DFT results

- ZrTiN [Pmmn]: r2SCAN meta-GGA lightness (L*) 79, a* (CIELAB colour) 1, b* 2, chroma C* 3
- Cs2Hg(NO3)2 [C2/m]: r²SCAN shifted to the HSE06 gap direct absorption onset at α = 1 μm⁻¹ 4.49 eV, calculated absorption threshold measured from the band-gap energy 0.29 eV, direct absorption onset at α = 10 μm⁻¹ 4.53 eV, absorption coefficient at 589 nm from direct transitions 0.00 per μm, photovoltaic efficiency limit of a 0.5 μm film from direct optical transitions 0.0 %
- LaPtSi3 [I4mm]: r2SCAN meta-GGA interband ε2 at 0.5 eV 45, interband ε2 at 0.75 eV 29, interband ε2 at 1 eV 22, interband ε2 at 1.25 eV 20, interband ε2 at 1.5 eV 23, interband ε2 at 2 eV 22
- LaMn2AmO6 [Pmc21]: r²SCAN+U effective density of states in the valence band at 300 K 1.9e+21 cm⁻³, splitting between the top valence band and the next same-spin band 0.00 eV, energy distance to the opposite-spin VBM 0.01 eV